gaseous Al(CH2tBu)Cl2, name: dichloro(neopentyl)aluminium by binary-encounter-Bethe (BEB) theory on G0W0 levels//ωB97X-D3(BJ) (remark: not checked against measurements) -> total electron-impact ionization cross section at 12 eV 0.258 Å², total electron-impact ionization cross section at 15 eV 2.88 Å², total electron-impact ionization cross section at 20 eV 8.65 Å², total electron-impact ionization cross section at 30 eV 16.6 Å², total electron-impact ionization cross section at 50 eV 22.8 Å², total electron-impact ionization cross section at 70 eV 23.9 Å²
gaseous NBr, name: nitrogen monobromide by binary-encounter-Bethe (BEB) theory on G0W0 levels//ωB97X-D3(BJ) (remark: not checked against measurements) -> total electron-impact ionization cross section at 12 eV 0.121 Å², total electron-impact ionization cross section at 15 eV 0.752 Å², total electron-impact ionization cross section at 20 eV 2.10 Å², total electron-impact ionization cross section at 30 eV 3.89 Å², total electron-impact ionization cross section at 50 eV 5.34 Å², total electron-impact ionization cross section at 70 eV 5.62 Å²
gaseous Hf(NCO)4, name: tetrakis(isocyanato)hafnium by binary-encounter-Bethe (BEB) theory on G0W0 levels//ωB97X-D3(BJ) (remark: not checked against measurements) -> total electron-impact ionization cross section at 12 eV 0.142 Å², total electron-impact ionization cross section at 15 eV 1.73 Å², total electron-impact ionization cross section at 20 eV 5.56 Å², total electron-impact ionization cross section at 30 eV 12.3 Å², total electron-impact ionization cross section at 50 eV 18.9 Å², total electron-impact ionization cross section at 70 eV 21.1 Å²
gaseous PFCl2, name: dichlorofluorophosphine by binary-encounter-Bethe (BEB) theory on G0W0 levels//ωB97X-D3(BJ) (remark: not checked against measurements) -> total electron-impact ionization cross section at 12 eV 0.124 Å², total electron-impact ionization cross section at 15 eV 1.18 Å², total electron-impact ionization cross section at 20 eV 3.48 Å², total electron-impact ionization cross section at 30 eV 6.91 Å², total electron-impact ionization cross section at 50 eV 9.85 Å², total electron-impact ionization cross section at 70 eV 10.5 Å²
gaseous CrO2Et2, name: diethyldioxochromium by binary-encounter-Bethe (BEB) theory on G0W0 levels//ωB97X-D3(BJ) (remark: not checked against measurements) -> total electron-impact ionization cross section at 12 eV 0.346 Å², total electron-impact ionization cross section at 15 eV 1.94 Å², total electron-impact ionization cross section at 20 eV 5.94 Å², total electron-impact ionization cross section at 30 eV 11.9 Å², total electron-impact ionization cross section at 50 eV 17.1 Å², total electron-impact ionization cross section at 70 eV 18.5 Å²
gaseous SnMe2F2, name: difluorodimethyltin by binary-encounter-Bethe (BEB) theory on G0W0 levels//ωB97X-D3(BJ) (remark: not checked against measurements) -> total electron-impact ionization cross section at 12 eV 0.0603 Å², total electron-impact ionization cross section at 15 eV 0.592 Å², total electron-impact ionization cross section at 20 eV 3.10 Å², total electron-impact ionization cross section at 30 eV 6.99 Å², total electron-impact ionization cross section at 50 eV 10.5 Å², total electron-impact ionization cross section at 70 eV 11.5 Å²
gaseous PbOF, name: fluorooxolead by binary-encounter-Bethe (BEB) theory on G0W0 levels//ωB97X-D3(BJ) (remark: not checked against measurements; too low, as an outer core shell is left out) -> total electron-impact ionization cross section at 12 eV 0.133 Å², total electron-impact ionization cross section at 15 eV 0.825 Å², total electron-impact ionization cross section at 20 eV 2.24 Å², total electron-impact ionization cross section at 30 eV 4.23 Å², total electron-impact ionization cross section at 50 eV 6.02 Å², total electron-impact ionization cross section at 70 eV 6.55 Å²
gaseous SiH3(CH2tBu), name: (neopentyl)silane by binary-encounter-Bethe (BEB) theory on G0W0 levels//ωB97X-D3(BJ) (remark: not checked against measurements) -> total electron-impact ionization cross section at 12 eV 0.219 Å², total electron-impact ionization cross section at 15 eV 2.25 Å², total electron-impact ionization cross section at 20 eV 6.84 Å², total electron-impact ionization cross section at 30 eV 13.4 Å², total electron-impact ionization cross section at 50 eV 18.3 Å², total electron-impact ionization cross section at 70 eV 19.1 Å²
gaseous NCl2, name: nitrogen dichloride by binary-encounter-Bethe (BEB) theory on G0W0 levels//ωB97X-D3(BJ) (remark: not checked against measurements) -> total electron-impact ionization cross section at 12 eV 0.106 Å², total electron-impact ionization cross section at 15 eV 0.977 Å², total electron-impact ionization cross section at 20 eV 2.86 Å², total electron-impact ionization cross section at 30 eV 5.57 Å², total electron-impact ionization cross section at 50 eV 7.88 Å², total electron-impact ionization cross section at 70 eV 8.37 Å²
gaseous SnOCl2, name: dichlorooxotin by binary-encounter-Bethe (BEB) theory on G0W0 levels//ωB97X-D3(BJ) (remark: not checked against measurements) -> total electron-impact ionization cross section at 12 eV 0.206 Å², total electron-impact ionization cross section at 15 eV 1.54 Å², total electron-impact ionization cross section at 20 eV 4.42 Å², total electron-impact ionization cross section at 30 eV 8.21 Å², total electron-impact ionization cross section at 50 eV 11.2 Å², total electron-impact ionization cross section at 70 eV 11.8 Å²
gaseous B(CH2tBu)Cl2, name: dichloro(neopentyl)borane by binary-encounter-Bethe (BEB) theory on G0W0 levels//ωB97X-D3(BJ) (remark: not checked against measurements) -> total electron-impact ionization cross section at 12 eV 0.191 Å², total electron-impact ionization cross section at 15 eV 2.46 Å², total electron-impact ionization cross section at 20 eV 7.87 Å², total electron-impact ionization cross section at 30 eV 15.6 Å², total electron-impact ionization cross section at 50 eV 21.7 Å², total electron-impact ionization cross section at 70 eV 22.9 Å²
gaseous TaF4(NHtBu), name: (tert-butylamido)tetrafluorotantalum by binary-encounter-Bethe (BEB) theory on G0W0 levels//ωB97X-D3(BJ) (remark: not checked against measurements) -> total electron-impact ionization cross section at 12 eV 0.158 Å², total electron-impact ionization cross section at 15 eV 1.13 Å², total electron-impact ionization cross section at 20 eV 5.27 Å², total electron-impact ionization cross section at 30 eV 12.2 Å², total electron-impact ionization cross section at 50 eV 18.8 Å², total electron-impact ionization cross section at 70 eV 21.0 Å²
gaseous ZrCl2Br2, name: dibromodichlorozirconium by binary-encounter-Bethe (BEB) theory on G0W0 levels//ωB97X-D3(BJ) (remark: not checked against measurements) -> total electron-impact ionization cross section at 12 eV 0.262 Å², total electron-impact ionization cross section at 15 eV 3.21 Å², total electron-impact ionization cross section at 20 eV 8.23 Å², total electron-impact ionization cross section at 30 eV 14.3 Å², total electron-impact ionization cross section at 50 eV 18.5 Å², total electron-impact ionization cross section at 70 eV 19.0 Å²
gaseous c-C4H2F4, name: 3,3,4,4-tetrafluorocyclobutene by binary-encounter-Bethe (BEB) theory on G0W0 levels//ωB97X-D3(BJ) (remark: not checked against measurements) -> total electron-impact ionization cross section at 12 eV 0.00184 Å², total electron-impact ionization cross section at 15 eV 0.419 Å², total electron-impact ionization cross section at 20 eV 2.01 Å², total electron-impact ionization cross section at 30 eV 5.65 Å², total electron-impact ionization cross section at 50 eV 9.61 Å², total electron-impact ionization cross section at 70 eV 11.2 Å²
gaseous SnF4(PMe3), name: tetrafluoro(trimethylphosphine)tin by binary-encounter-Bethe (BEB) theory on G0W0 levels//ωB97X-D3(BJ) (remark: not checked against measurements) -> total electron-impact ionization cross section at 12 eV 0.0866 Å², total electron-impact ionization cross section at 15 eV 0.798 Å², total electron-impact ionization cross section at 20 eV 4.64 Å², total electron-impact ionization cross section at 30 eV 11.2 Å², total electron-impact ionization cross section at 50 eV 17.3 Å², total electron-impact ionization cross section at 70 eV 19.3 Å²
gaseous CuClBr, name: bromochlorocopper by binary-encounter-Bethe (BEB) theory on G0W0 levels//ωB97X-D3(BJ) (remark: not checked against measurements) -> total electron-impact ionization cross section at 12 eV 0.190 Å², total electron-impact ionization cross section at 15 eV 1.60 Å², total electron-impact ionization cross section at 20 eV 3.89 Å², total electron-impact ionization cross section at 30 eV 6.88 Å², total electron-impact ionization cross section at 50 eV 9.44 Å², total electron-impact ionization cross section at 70 eV 10.1 Å²
gaseous ZnBrI, name: bromoiodozinc by binary-encounter-Bethe (BEB) theory on G0W0 levels//ωB97X-D3(BJ) (remark: not checked against measurements) -> total electron-impact ionization cross section at 12 eV 0.888 Å², total electron-impact ionization cross section at 15 eV 3.14 Å², total electron-impact ionization cross section at 20 eV 6.13 Å², total electron-impact ionization cross section at 30 eV 9.77 Å², total electron-impact ionization cross section at 50 eV 12.1 Å², total electron-impact ionization cross section at 70 eV 12.2 Å²
gaseous BF2(NH2), name: aminodifluoroborane by binary-encounter-Bethe (BEB) theory on G0W0 levels//ωB97X-D3(BJ) (remark: not checked against measurements) -> total electron-impact ionization cross section at 12 eV 0.0266 Å², total electron-impact ionization cross section at 15 eV 0.252 Å², total electron-impact ionization cross section at 20 eV 1.10 Å², total electron-impact ionization cross section at 30 eV 3.08 Å², total electron-impact ionization cross section at 50 eV 5.17 Å², total electron-impact ionization cross section at 70 eV 5.98 Å²
gaseous IF3, name: iodine trifluoride by binary-encounter-Bethe (BEB) theory on G0W0 levels//ωB97X-D3(BJ) (remark: not checked against measurements) -> total electron-impact ionization cross section at 12 eV 0.0558 Å², total electron-impact ionization cross section at 15 eV 0.361 Å², total electron-impact ionization cross section at 20 eV 1.64 Å², total electron-impact ionization cross section at 30 eV 4.03 Å², total electron-impact ionization cross section at 50 eV 6.48 Å², total electron-impact ionization cross section at 70 eV 7.42 Å²
gaseous ReOF3, name: trifluorooxorhenium by binary-encounter-Bethe (BEB) theory on G0W0 levels//ωB97X-D3(BJ) (remark: not checked against measurements) -> total electron-impact ionization cross section at 12 eV 0.105 Å², total electron-impact ionization cross section at 15 eV 0.353 Å², total electron-impact ionization cross section at 20 eV 1.84 Å², total electron-impact ionization cross section at 30 eV 4.72 Å², total electron-impact ionization cross section at 50 eV 7.68 Å², total electron-impact ionization cross section at 70 eV 8.89 Å²
gaseous MoO2H2, name: dihydridodioxomolybdenum by binary-encounter-Bethe (BEB) theory on Hartree-Fock orbitals with an ωB97M-V threshold (remark: not checked against measurements) -> total electron-impact ionization cross section at 12 eV 0.00233 Å²
gaseous TaCl3Br2, name: dibromotrichlorotantalum by binary-encounter-Bethe (BEB) theory on G0W0 levels//ωB97X-D3(BJ) (remark: not checked against measurements) -> total electron-impact ionization cross section at 12 eV 0.513 Å², total electron-impact ionization cross section at 15 eV 3.74 Å², total electron-impact ionization cross section at 20 eV 9.75 Å², total electron-impact ionization cross section at 30 eV 17.0 Å², total electron-impact ionization cross section at 50 eV 22.2 Å², total electron-impact ionization cross section at 70 eV 22.8 Å²
gaseous GeF3I, name: trifluoroiodogermane by binary-encounter-Bethe (BEB) theory on G0W0 levels//ωB97X-D3(BJ) (remark: not checked against measurements) -> total electron-impact ionization cross section at 12 eV 0.173 Å², total electron-impact ionization cross section at 15 eV 1.08 Å², total electron-impact ionization cross section at 20 eV 3.12 Å², total electron-impact ionization cross section at 30 eV 6.46 Å², total electron-impact ionization cross section at 50 eV 9.38 Å², total electron-impact ionization cross section at 70 eV 10.2 Å²
gaseous TiCl4(thf), name: tetrachloro(tetrahydrofuran)titanium by binary-encounter-Bethe (BEB) theory on G0W0 levels//ωB97X-D3(BJ) (remark: not checked against measurements) -> total electron-impact ionization cross section at 12 eV 0.488 Å², total electron-impact ionization cross section at 15 eV 4.03 Å², total electron-impact ionization cross section at 20 eV 10.8 Å², total electron-impact ionization cross section at 30 eV 20.4 Å², total electron-impact ionization cross section at 50 eV 28.0 Å², total electron-impact ionization cross section at 70 eV 29.6 Å²